Calculated properties

Crystal & System & Functional & Al-O Wiberg bond order (bond to the leaving group) \\
\hline
the third transition state in the aqueous cleavage of the Al-O bond of Al(OH)2(H2O)-OSi(OH)3 (a cluster model of a silicate of Al) by HF with H3O⁺ & 3 further explicit waters, etchant at 1 mol/L, its parts already together, a path on which the metal first binds the new group; at this point: Al-O breaks & ωB97M-V/SMD//B3LYP-D4 & 0.15 \\